{"compound": "amorphous InGaZnO4 (cooled at 3 K/ps)", "system": "Ga atom (bonded to 4 O; 2.61 Å from the defect) at interstitial H (charge -1; as H on metal; nearest metals In at 1.8 Å, Ga at 2.1 Å, Ga at 2.6 Å, Ga at 2.8 Å and Ga at 2.8 Å)", "method": "HSE06 on r2SCAN geometries", "remark": "such values missed their lab check; a learned potential made the glass; usually not the lowest form at this charge; includes a lasting rearrangement of the glass", "C_Q (e²qQ/h) of ⁷¹Ga [MHz]": 15.6}
{"compound": "non-crystalline In-Ga oxide of metal composition In:Ga = 2:1", "system": "Ga atom (bonded to 6 O; 2.64 Å from the defect) at interstitial H (charge -1; as a hydroxyl; nearest metals Ga at 2.4 Å, In at 2.5 Å, Ga at 2.6 Å, In at 2.6 Å and In at 2.7 Å)", "method": "HSE06 on r2SCAN geometries", "remark": "such values missed their lab check; a learned potential made the glass; metals trap two of the electrons, and in HSE06 such forms are almost never as stable as charge +1", "C_Q (e²qQ/h) of ⁷¹Ga [MHz]": 12.1}
{"compound": "amorphous In-Ga-Zn-O (In:Ga:Zn = 1:2:1)", "system": "Ga atom (bonded to 4 O; 2.84 Å from the defect) at an O vacancy (charge +2; the missing O was bonded to 1 In, 2 Ga and 1 Zn; nearest metals Ga at 2.4 Å, Zn at 2.5 Å, In at 2.5 Å, Ga at 2.8 Å and Ga at 3.6 Å)", "method": "DFT (r2SCAN)", "remark": "such values missed their lab check; a learned potential made the glass", "C_Q (e²qQ/h) of ⁷¹Ga [MHz]": 16.9, "EFG asymmetry parameter η": 0.37}
{"compound": "amorphous Ga2O3 (a-Ga2O3)", "system": "Ga atom (bonded to 4 O at 1.82 to 1.90 Å) (the higher in coupling of 2 such), quenched, defect-free, sample ID 1", "method": "LAK on r2SCAN geometries", "remark": "such values missed their lab check; a learned potential made the glass", "C_Q (e²qQ/h) of ⁷¹Ga [MHz]": 17.1}
{"compound": "amorphous In-Ga-Zn-O (In:Ga:Zn = 1:1:2)", "system": "Ga atom (bonded to 4 O; 3.62 Å from the defect) at interstitial H (charge +1; as a hydroxyl; nearest metals Ga at 2.4 Å, Zn at 2.5 Å, Ga at 3.2 Å, In at 3.3 Å and In at 3.6 Å)", "method": "HSE06 on r2SCAN geometries", "remark": "such values missed their lab check; a learned potential made the glass", "C_Q (e²qQ/h) of ⁷¹Ga [MHz]": -14.2}
{"compound": "non-crystalline In-Ga oxide of metal composition In:Ga = 1:1", "system": "Ga atom (bonded to 4 O; 3.38 Å from the defect) at an O vacancy holding one H (charge +1; as H on metal; the missing O was bonded to 3 In; nearest metals In at 2.0 Å, In at 2.2 Å, In at 2.5 Å, Ga at 3.4 Å and In at 3.4 Å)", "method": "LAK on r2SCAN geometries", "remark": "such values missed their lab check; a learned potential made the glass", "C_Q (e²qQ/h) of ⁷¹Ga [MHz]": 21.9}
{"compound": "amorphous In-Ga-Zn-O (In:Ga:Zn = 1:3:2)", "system": "Ga atom (bonded to 4 O; 3.40 Å from the defect) at an O vacancy (charge +2; the missing O was bonded to 1 In, 1 Ga and 1 Zn; nearest metals Zn at 2.4 Å, In at 2.5 Å, Ga at 2.8 Å, Zn at 3.1 Å and Zn at 3.3 Å)", "method": "LAK on r2SCAN geometries", "remark": "such values missed their lab check; a learned potential made the glass; the sign means little, as η is near 1", "C_Q (e²qQ/h) of ⁷¹Ga [MHz]": 23.2}
{"compound": "amorphous In-Ga oxide (In:Ga = 1:2)", "system": "Ga atom (bonded to 5 O at 1.82 to 2.03 Å), defect-free, quenched sample 1", "method": "HSE06 on r2SCAN geometries", "remark": "such values missed their lab check; a learned potential made the glass", "C_Q (e²qQ/h) of ⁷¹Ga [MHz]": -37.0}
{"compound": "amorphous In-Ga-Zn-O (In:Ga:Zn = 4:2:3)", "system": "Ga atom (bonded to 4 O at 1.83 to 1.89 Å), quenched, defect-free, sample ID 5", "method": "HSE06 on r2SCAN geometries", "remark": "such values missed their lab check; a learned potential made the glass", "C_Q (e²qQ/h) of ⁷¹Ga [MHz]": -14.0}
{"compound": "non-crystalline Ga-Zn oxide of metal composition Ga:Zn = 2:1", "system": "Ga atom (bonded to 4 O; 3.33 Å from the defect) at an O vacancy (charge 0; the missing O was bonded to 3 Ga; nearest metals Ga at 1.4 Å, Ga at 1.6 Å, Ga at 2.3 Å, Zn at 3.2 Å and Ga at 3.3 Å)", "method": "DFT (r2SCAN)", "remark": "such values missed their lab check; a learned potential made the glass", "C_Q (e²qQ/h) of ⁷¹Ga [MHz]": -14.7, "EFG asymmetry parameter η": 0.41}
{"compound": "non-crystalline In-Ga oxide of metal composition In:Ga = 1:5", "system": "Ga atom (bonded to 5 O; to 4 O without the defect; 3.89 Å from the defect) at an O vacancy holding one H (charge -1; as H on metal; the missing O was bonded to 3 Ga; nearest metals Ga at 2.1 Å, Ga at 2.2 Å, Ga at 2.3 Å, Ga at 3.1 Å and Ga at 3.7 Å)", "method": "DFT (r2SCAN)", "remark": "such values missed their lab check; a learned potential made the glass; metals trap two of the electrons, and in HSE06 such forms are almost never as stable as charge +1; includes a lasting rearrangement of the glass", "C_Q (e²qQ/h) of ⁷¹Ga [MHz]": 23.9, "EFG asymmetry parameter η": 0.39}
{"compound": "non-crystalline Ga-Zn oxide of metal composition Ga:Zn = 5:1", "system": "Ga atom (bonded to 4 O and 1 H; to 4 O without the defect; 2.04 Å from the defect) at interstitial H (charge -1; as H on metal; nearest metals Ga at 1.5 Å, Ga at 2.0 Å, Ga at 3.2 Å, Zn at 3.3 Å and Ga at 3.6 Å)", "method": "DFT (r2SCAN)", "remark": "such values missed their lab check; a learned potential made the glass; usually not the lowest form at this charge; includes a lasting rearrangement of the glass", "C_Q (e²qQ/h) of ⁷¹Ga [MHz]": -19.5, "EFG asymmetry parameter η": 0.68}
{"compound": "non-crystalline Ga-Zn oxide of metal composition Ga:Zn = 1:1", "system": "Ga atom (bonded to 5 O; 2.39 Å from the defect) at interstitial H (charge -1; as a hydroxyl; nearest metals Ga at 2.4 Å, Zn at 2.4 Å, Ga at 2.7 Å, Ga at 2.8 Å and Ga at 2.8 Å)", "method": "HSE06 on r2SCAN geometries", "remark": "such values missed their lab check; a learned potential made the glass; metals trap two of the electrons, and in HSE06 such forms are almost never as stable as charge +1; includes a lasting rearrangement of the glass", "C_Q (e²qQ/h) of ⁷¹Ga [MHz]": 21.5}
{"compound": "amorphous In-Ga-Zn-O (In:Ga:Zn = 2:3:1)", "system": "Ga atom (bonded to 4 O; 3.99 Å from the defect) at an O vacancy holding one H (charge +1; as H on metal; the missing O was bonded to 2 In, 1 Ga and 1 Zn; nearest metals Ga at 1.8 Å, In at 2.1 Å, Zn at 2.5 Å, In at 2.5 Å and In at 3.6 Å)", "method": "DFT (r2SCAN)", "remark": "such values missed their lab check; a learned potential made the glass", "C_Q (e²qQ/h) of ⁷¹Ga [MHz]": -19.7, "EFG asymmetry parameter η": 0.25}
{"compound": "amorphous In-Ga-Zn-O (In:Ga:Zn = 4:1:1)", "system": "Ga atom (with a share of the trapped electrons; neighbours O at 1.85, 1.87 and 1.90 Å; nearest metal In at 2.79 Å; 1.66 Å from the defect) at an O vacancy holding one H (charge -1; as H on metal; the missing O was bonded to 4 In; nearest metals Ga at 1.7 Å, In at 1.7 Å, In at 1.8 Å, In at 3.2 Å and Zn at 3.6 Å)", "method": "LAK on r2SCAN geometries", "remark": "such values missed their lab check; a learned potential made the glass; it may ionize in a larger cell; metals trap two of the electrons, and in HSE06 such forms are almost never as stable as charge +1; the sign means little, as η is near 1", "C_Q (e²qQ/h) of ⁷¹Ga [MHz]": -10.2, "EFG asymmetry parameter η": 0.93}
{"compound": "amorphous In-Ga-Zn oxide (In:Ga:Zn = 2:2:1)", "system": "Ga atom (bonded to 4 O; 3.06 Å from the defect) at interstitial H (charge -1; as H on metal; nearest metals Ga at 1.7 Å, Zn at 1.8 Å, Zn at 2.7 Å, Ga at 3.0 Å and Ga at 3.1 Å)", "method": "HSE06 on r2SCAN geometries", "remark": "such values missed their lab check; a learned potential made the glass; usually not the lowest form at this charge; the sign means little, as η is near 1", "C_Q (e²qQ/h) of ⁷¹Ga [MHz]": -19.2}